{"formula": "brannerite-type CuV2O6", "sg": "C2/m", "xc": "PBEsol+SOC", "calculated band gap [eV]": 0.24}
{"formula": "Cd3Sn3Se5Te", "sg": "P3m1", "xc": "evGW0@r2SCAN", "calculated band gap [eV]": 1.13}
{"formula": "Fe8Co2GaSn", "sg": "I4/mmm", "xc": "PET-OMat-S (machine-learned potential)", "volume [Å³ per atom]": 12.3}
{"formula": "In1 Mg1 Pt2", "sg": "I4/mmm", "case": "(001) biaxial strain, ε = -1.5%", "xc": "HSE06", "density of states within about 0.2 eV of the Fermi level [states/eV per atom]": 0.177, "mean Fermi velocity [10⁵ m/s]": 13.74, "energy relative to the unstrained cell [meV/atom]": 4.412, "mean in-plane stress, positive in tension [GPa]": -3.169}
{"formula": "Be1 S3 Zn2", "sg": "Imm2", "case": "P = 9 GPa", "xc": "PBEsol", "remark": "without LO-TO splitting", "highest zone-center phonon [cm⁻¹]": 621}
{"formula": "VZn2Al", "sg": "P4/mmm", "xc": "HSE06", "volume [Å³ per atom]": 13.9}
{"formula": "Co8 Mo1", "sg": "I4/mmm", "xc": "r2SCAN", "remark": "without LO-TO splitting", "highest zone-center phonon [cm⁻¹]": 274}
{"formula": "Br1 Ca4 Cl1 H6", "sg": "C2/m", "xc": "optB88-vdW", "remark": "doubtful", "electron effective mass [electron masses]": 0.63}
{"formula": "Hf1 Nb3 S6", "sg": "R-3", "xc": "PBEsol", "volume [Å³ per atom]": 20.3}
{"formula": "Co1 Ga2 Se4", "sg": "I-42m", "xc": "r2SCAN", "shear modulus (Hill average) [GPa]": 27.10, "Young's modulus (Hill average) [GPa]": 67.84, "highest zone-centre vibration of the computed cell [cm⁻¹]": 288.5, "largest spin moment on one atom [μB]": 2.385, "Poisson's ratio (Hill average)": 0.252, "longitudinal speed of sound in a polycrystal [km/s]": 3.990}
{"formula": "Ge3 S3 Se1 Sn3 Te2", "sg": "Cm", "xc": "PBEsol", "bulk modulus [GPa]": 44}
{"formula": "As2 Ga3 In1 P2", "sg": "P-4m2", "xc": "PET-OMAD-S (machine-learned potential)", "volume [Å³ per atom]": 22.6}
{"formula": "N1 Sb1 Te1", "sg": "P21/c", "case": "(001) biaxial strain, ε = +2%", "xc": "PET-OMat-S+D3(BJ) (machine-learned potential)", "remark": "doubtful: it relaxed to a cell whose proportions differ from the given one's by over 8%", "volume [Å³ per atom]": 34.5}
{"formula": "Al1 Au1", "sg": "P-6m2", "case": "superlattice period 3 + 3", "experiment": "Al1 Au1 (phase not stated): resistivity 12.4 μΩ cm", "xc": "PBEsol", "resistivity from phonons at 300 K (in the basal plane) [μΩ cm]": 9.495, "resistivity from phonons at 300 K (along c) [μΩ cm]": 11.45, "electron-phonon coupling constant λ": 0.479, "electrons' mean free path at 300 K [nm]": 11.05}
{"formula": "YZrCu2Ge2", "sg": "P-6m2", "xc": "PBEsol", "formation energy [eV per atom]": -0.68}
{"formula": "Ag2 Al3 Li1 O6", "sg": "C2/m", "xc": "HSE06", "calculated band gap [eV]": 3.37}